DFT results

With r2SCAN meta-GGA, we obtain for monoclinic Nb₂Mo₃ (space group C2/m, monoclinic) (+1% axial strain in the [100] direction) a longest distance from Mo to its first shell of neighbours of 2.811 Å and a mean transverse strain of -0.354 %.

Calculations on monoclinic WMo₃ (space group P2/m, monoclinic) (+4.5% axial strain in the [100] direction) with GGA-PBEsol yield a longest distance from Mo to its first shell of neighbours of 2.835 Å and a mean transverse strain of -1.313 %.

With PBE+D3(BJ), we obtain for monoclinic TaMoAs₂I₂ (space group Cm, monoclinic) (-2% axial strain in the [010] direction) a longest distance from Mo to its first shell of neighbours of 2.780 Å and a mean transverse strain of 0.341 %.

Calculations on orthorhombic TaMo₃S₈ (space group Imm2, orthorhombic) (biaxially strained by +1.5% in the (010) plane) with r2SCAN+D3(BJ) yield a longest distance from Mo to its first shell of neighbours of 2.423 Å and a strain normal to the (010) plane of -0.455 %.

With GGA-PBE, we obtain for TiMo (space group Cmmm) (-2.4% uniaxial strain along [010]) a longest distance from Mo to its first shell of neighbours of 3.201 Å and a mean transverse strain of 0.931 %.

With GGA-PBEsol, we obtain for monoclinic MoFeAl₆ (space group C2/m, monoclinic) (biaxially strained by +2.4% in the (100) plane) a longest distance from Mo to its first shell of neighbours of 2.842 Å and a strain normal to the (100) plane of -1.523 %.

With GGA-PBEsol, we obtain for monoclinic WMoGe₂Si₂ (space group C2/m, monoclinic) (biaxially strained by +0.75% in the (010) plane) a longest distance from Mo to its first shell of neighbours of 2.701 Å and a strain normal to the (010) plane of -0.402 %.

With GGA-PBE, we obtain for monoclinic Ti₂Mo₃Ni (space group Cm, monoclinic) (P = 1.5 GPa) a longest distance from Mo to its first shell of neighbours of 3.041 Å and a change in volume of -0.800 %.

With GGA-PBE, we obtain for monoclinic TaMoCo₃Ni₃ (space group Pm, monoclinic) (biaxially strained by -1.5% in the (001) plane) a longest distance from Mo to its first shell of neighbours of 2.637 Å and a strain normal to the (001) plane of 1.228 %.

With GGA-PBE, we obtain for orthorhombic TiMoSi₄ (space group Amm2, orthorhombic) a longest distance from Mo to its first shell of neighbours of 2.966 Å.

With rVV10, we obtain for orthorhombic WMoTe₄ (space group Pmma, orthorhombic) (+0.5% axial strain in the [001] direction) a longest distance from Mo to its first shell of neighbours of 2.772 Å and a mean transverse strain of -0.113 %.

Calculations on W4Mo3 (space group Fmmm) (+1% biaxial strain in the (001) plane) with GGA-PBEsol yield a longest distance from Mo to its first shell of neighbours of 2.755 Å and a strain normal to the (001) plane of -0.833 %.

Calculations on orthorhombic TaMo (space group Cmmm, orthorhombic) (biaxially strained by +2.25% in the (100) plane) with GGA-PBE yield a longest distance from Mo to its first shell of neighbours of 2.864 Å and a strain normal to the (100) plane of -1.873 %.

Calculations on monoclinic Ti₂MoIrSi₄ (space group Pm, monoclinic) (biaxially strained by -4.5% in the (001) plane) with GGA-PBE yield a longest distance from Mo to its first shell of neighbours of 2.674 Å and a strain normal to the (001) plane of 6.946 %.

Calculations on W2Mo2S5Se3 (space group Pm) (-1.2% uniaxial strain along [100]) with PBE+D3(BJ) yield a longest distance from Mo to its first shell of neighbours of 2.527 Å and a mean transverse strain of 0.217 %.

With GGA-PBEsol, we obtain for orthorhombic TiMo₆ (space group Fmmm, orthorhombic) (biaxially strained by -0.8% in the (010) plane) a longest distance from Mo to its first shell of neighbours of 2.730 Å and a strain normal to the (010) plane of 0.732 %.